crystal; system; functional; remark; ΔEB(Zn 1s, initial state) with respect to the pristine-film Zn average [eV]; initial-state chemical shift of the Zn 1s XPS binding energy from the same atom's defect-free value [eV]
low-density a-InGaZnO4 model with ρ = 4.75 g·cm⁻³; "Zn atom (bonded to 4 O; 3.54 Å from the defect) at an O vacancy holding one H (charge +1; as H on metal; the missing O was bonded to 2 In, 1 Ga and 1 Zn; nearest metals Zn at 2.1 Å, Ga at 2.2 Å, In at 2.6 Å, In at 2.7 Å and Ga at 3.3 Å)"; r²SCAN; "not checked against measurements; a learned potential made the glass; without the cell's charged background, about 0.2 eV higher per unit of positive charge; with the core hole its sign may differ"; -0.10; -0.16
amorphous In-Ga-Zn oxide (In:Ga:Zn = 5:1:6); "Zn atom (bonded to 5 O; 3.84 Å from the defect) at an O vacancy (charge +2; the missing O was bonded to 2 In and 1 Zn; nearest metals Zn at 2.1 Å, In at 2.4 Å, In at 2.4 Å, Zn at 3.0 Å and In at 3.3 Å)"; r²SCAN; "not checked against measurements; a learned potential made the glass; includes a lasting rearrangement of the glass; without the cell's charged background, about 0.2 eV higher per unit of positive charge; with the core hole its sign may differ"; -0.22; 0.04
amorphous gallium zinc oxide with an atomic Ga:Zn ratio of 2:1; "Zn atom (with a share of the trapped electrons; neighbours O at 1.93, 2.02 and 2.13 Å; nearest metal Ga at 2.35 Å; 3.72 Å from the defect) at interstitial H (charge -1; as a hydroxyl; nearest metals Ga at 2.4 Å, Zn at 2.4 Å, Ga at 2.7 Å, Ga at 2.9 Å and Ga at 2.9 Å)"; r²SCAN; "not checked against measurements; a learned potential made the glass; metals trap two of the electrons, and in HSE06 such forms are almost never as stable as charge +1; includes a lasting rearrangement of the glass; without the cell's charged background, about 0.2 eV higher per unit of positive charge; with the core hole its sign may differ"; 0.53; 0.40
amorphous oxide with a metal composition of In:Ga:Zn = 1:3:6; "Zn atom (bonded to 4 O; to 5 O without the defect; 3.17 Å from the defect) at interstitial H (charge -1; as a hydroxyl; nearest metals Ga at 2.4 Å, Zn at 2.5 Å, Zn at 2.6 Å, Zn at 2.7 Å and Ga at 2.9 Å)"; r²SCAN; "not checked against measurements; a learned potential made the glass; metals trap two of the electrons, and in HSE06 such forms are almost never as stable as charge +1; includes a lasting rearrangement of the glass; without the cell's charged background, about 0.2 eV higher per unit of positive charge; with the core hole its sign may differ"; -0.05; -0.15
amorphous In-Ga-Zn oxide (In:Ga:Zn = 1:1:2); "Zn atom (bonded to 4 O; 3.09 Å from the defect) at interstitial H (charge +1; as a hydroxyl; nearest metals Zn at 2.3 Å, Ga at 2.4 Å, Ga at 2.7 Å, Zn at 2.9 Å and Zn at 3.1 Å)"; r²SCAN; "not checked against measurements; a learned potential made the glass; includes a lasting rearrangement of the glass; without the cell's charged background, about 0.2 eV higher per unit of positive charge; with the core hole its sign may differ"; -0.11; 0.04
amorphous oxide with a metal composition of In:Ga:Zn = 1:1:4; "Zn atom (bonded to 4 O; 3.50 Å from the defect) at interstitial H (charge -1; as H on metal; nearest metals In at 1.8 Å, Ga at 2.4 Å, Zn at 2.6 Å, Zn at 2.7 Å and Ga at 3.3 Å)"; r²SCAN; "not checked against measurements; a learned potential made the glass; usually not the lowest form at this charge; without the cell's charged background, about 0.2 eV higher per unit of positive charge; with the core hole its sign may differ"; -0.50; -0.07
amorphous oxide with a metal composition of In:Ga:Zn = 3:1:1; "Zn atom (bonded to 4 O; 3.30 Å from the defect) at an O vacancy (charge +2; the missing O was bonded to 2 In, 1 Ga and 1 Zn; nearest metals Zn at 2.1 Å, In at 2.4 Å, Ga at 2.5 Å, In at 2.7 Å and Zn at 3.3 Å)"; r²SCAN; "not checked against measurements; a learned potential made the glass; includes a lasting rearrangement of the glass; without the cell's charged background, about 0.2 eV higher per unit of positive charge; with the core hole its sign may differ"; 0.25; 0.08
amorphous indium zinc oxide with an atomic In:Zn ratio of 2:1; "Zn atom (bonded to 4 O; 2.45 Å from the defect) at interstitial H (charge +1; as a hydroxyl; nearest metals Zn at 2.4 Å, Zn at 2.5 Å, In at 2.6 Å, In at 2.7 Å and In at 2.9 Å)"; r²SCAN; "not checked against measurements; a learned potential made the glass; without the cell's charged background, about 0.2 eV higher per unit of positive charge; with the core hole its sign may differ"; 0.45; 0.14
amorphous In-Zn oxide (In:Zn = 1:2); "Zn atom (bonded to 3 O; to 4 O without the defect; 3.59 Å from the defect) at interstitial H (charge -1; as a hydroxyl; nearest metals Zn at 2.5 Å, Zn at 2.5 Å, Zn at 2.7 Å, In at 2.9 Å and Zn at 3.1 Å)"; r²SCAN; "not checked against measurements; a learned potential made the glass; it may ionize in a larger cell; metals trap two of the electrons, and in HSE06 such forms are almost never as stable as charge +1; includes a lasting rearrangement of the glass; without the cell's charged background, about 0.2 eV higher per unit of positive charge; with the core hole its sign may differ"; 0.56; 0.77
amorphous oxide with a metal composition of In:Ga:Zn = 1:2:1; "Zn atom (bonded to 5 O; 3.79 Å from the defect) at an O vacancy holding one H (charge -1; as H on metal; the missing O was bonded to 3 In and 1 Ga; nearest metals Ga at 2.3 Å, In at 2.3 Å, In at 2.4 Å, In at 2.5 Å and Zn at 3.1 Å)"; r²SCAN; "not checked against measurements; a learned potential made the glass; it may ionize in a larger cell; metals trap two of the electrons, and in HSE06 such forms are almost never as stable as charge +1; includes a lasting rearrangement of the glass; without the cell's charged background, about 0.2 eV higher per unit of positive charge; with the core hole its sign may differ"; -0.40; 0.17
amorphous In-Ga-Zn oxide (In:Ga:Zn = 2:1:1); "Zn atom (bonded to 4 O; 3.92 Å from the defect) at an O vacancy (charge +2; the missing O was bonded to 4 In; nearest metals In at 2.1 Å, In at 2.2 Å, In at 2.6 Å, In at 2.9 Å and In at 3.5 Å)"; r²SCAN; "not checked against measurements; a learned potential made the glass; without the cell's charged background, about 0.2 eV higher per unit of positive charge; with the core hole its sign may differ"; -0.51; -0.02
amorphous In-Ga-Zn oxide (In:Ga:Zn = 3:1:2); "Zn atom (bonded to 3 O and 1 H; to 4 O without the defect; 1.67 Å from the defect) at interstitial H (charge -1; as H on metal; nearest metals Zn at 1.6 Å, Zn at 1.7 Å, Ga at 3.1 Å, In at 3.3 Å and In at 3.3 Å)"; r²SCAN; "not checked against measurements; a learned potential made the glass; usually not the lowest form at this charge; without the cell's charged background, about 0.2 eV higher per unit of positive charge; with the core hole its sign may differ"; -0.19; -0.23
amorphous indium zinc oxide with an atomic In:Zn ratio of 1:3; "Zn atom (bonded to 4 O; 3.41 Å from the defect) at an O vacancy holding one H (charge +1; as H on metal; the missing O was bonded to 2 In and 2 Zn; nearest metals In at 2.1 Å, Zn at 2.2 Å, In at 2.5 Å, Zn at 2.7 Å and Zn at 2.7 Å)"; r²SCAN; "not checked against measurements; a learned potential made the glass; without the cell's charged background, about 0.2 eV higher per unit of positive charge; with the core hole its sign may differ"; 0.14; 0.05
amorphous oxide with a metal composition of In:Ga:Zn = 4:2:3; "Zn atom (bonded to 4 O; 3.59 Å from the defect) at interstitial H (charge -1; as a hydroxyl; nearest metals In at 2.3 Å, Zn at 2.5 Å, In at 2.6 Å, Zn at 2.8 Å and In at 2.9 Å)"; r²SCAN; "not checked against measurements; a learned potential made the glass; metals trap two of the electrons, and in HSE06 such forms are almost never as stable as charge +1; includes a lasting rearrangement of the glass; without the cell's charged background, about 0.2 eV higher per unit of positive charge; with the core hole its sign may differ"; -0.32; -0.04